SrB2O4 in #5; r²SCAN (remark: without LO-TO splitting); ω_max(Γ): 1483 cm^-1
NbSrO2N in #46; r2SCANh (remark: without LO-TO splitting); ω_max(Γ): 963 cm^-1
Na5(CN2)2(N3) in I4/mmm; r²SCAN (remark: without LO-TO splitting); ω_max(Γ): 2175 cm^-1
HfPbF6 in #67; r²SCAN (remark: without LO-TO splitting); ω_max(Γ): 571 cm^-1
B3O2F5 in #14; r²SCAN (remark: without LO-TO splitting); ω_max(Γ): 1480 cm^-1
Mo3Hf4K2Si3O24 in #5; r²SCAN (remark: without LO-TO splitting); ω_max(Γ): 1061 cm^-1
CaLiBr3Cl2 in #62; HSEsol (remark: without LO-TO splitting); ω_max(Γ): 386 cm^-1
Nb2Ti3Cu2O12 in #14; HSE06 (remark: without LO-TO splitting); ω_max(Γ): 944 cm^-1
W3Gd2O12 in #198; HSE06 (remark: without LO-TO splitting); ω_max(Γ): 1032 cm^-1
CaMg5Ta2O2N6 in P1; r²SCAN (remark: without LO-TO splitting); ω_max(Γ): 830 cm^-1
NaAlC2N4 in #12; B3LYP (remark: without LO-TO splitting); ω_max(Γ): 2150 cm^-1
Fe2TiO5 in Cmcm; r2SCAN+U (remark: without LO-TO splitting); ω_max(Γ): 784 cm^-1
perovskite-type RbNbO3 in Amm2; r²SCAN (remark: without LO-TO splitting); ω_max(Γ): 641 cm^-1
CaGeN2 in #33; r²SCAN (remark: without LO-TO splitting); ω_max(Γ): 798 cm^-1
Sb4B2O9 in #4; HSE06 (remark: without LO-TO splitting); ω_max(Γ): 1482 cm^-1
wurtz-stannite CdAg2GeS4; r2SCANh (remark: without LO-TO splitting); ω_max(Γ): 396 cm^-1
NbZrAcO6 in #163; r²SCAN (remark: without LO-TO splitting); ω_max(Γ): 717 cm^-1
olivine-type LuLiSiO4; r2SCANh (remark: without LO-TO splitting); ω_max(Γ): 1063 cm^-1
Mo2Pb3O9 in #166; r2SCANh (remark: without LO-TO splitting); ω_max(Γ): 861 cm^-1
Cr4Ti5GeO18 in P1; HSEsol (remark: without LO-TO splitting); ω_max(Γ): 834 cm^-1
SrGa2O4 in P21/m; r2SCANh (remark: without LO-TO splitting); ω_max(Γ): 640 cm^-1
TiLi2O3 in #15; HSE06 (remark: without LO-TO splitting); ω_max(Γ): 740 cm^-1
Ti2CdCaO6 in #11; r2SCANh (remark: without LO-TO splitting); ω_max(Γ): 817 cm^-1
Nb4HfBa3O15 in #100; r²SCAN (remark: without LO-TO splitting); ω_max(Γ): 881 cm^-1